With DFT-r2SCAN, we obtain for Yb3As2 (R-3) a largest local moment of 0.09 μB, a saturation magnetisation μ_0M_s of 0.00 T and a FM stabilisation energy against the most favourable competing order of 10 meV per magnetic atom. Calculations on Ni3SbO6 (P1) with r2SCAN+U yield a largest local moment of 1.68 μB, a saturation magnetisation μ_0M_s of 0.00 T and a FM stabilisation energy against the most favourable competing order of -6 meV per magnetic atom. Calculations on CrV5O10 (P-1, no. 2) with r2SCAN+U yield a largest local moment of 2.47 μB, a saturation magnetisation μ_0M_s of 0.78 T and a FM stabilisation energy against the most favourable competing order of 8.3 meV per magnetic atom. Calculations on CeFe4Al8 (I4/mmm, no. 139) with DFT-r2SCAN yield a largest local moment of 2.13 μB, a saturation magnetisation μ_0M_s of 0.02 T and a magnitude of the spin polarisation of the Fermi-level density of states of 1 %.